Simulation summary

Task: estimate the revPBE result for a (001) film of FeB (about 8 Å thick, with Co for the outermost Fe).
Answer: mean density of states in a window of roughly ±0.2 eV centred on E_F 0.677 states/eV per atom, spin polarisation near the Fermi level -45.54 % and maximum local spin moment 1.798 μB

Task: estimate the PBE result for the (010) surface plane of GeNiPtSi (Pmc21, no. 26) (11.8 Å film).
Answer: mean density of states in a window of roughly ±0.2 eV centred on E_F 0.484 states/eV per atom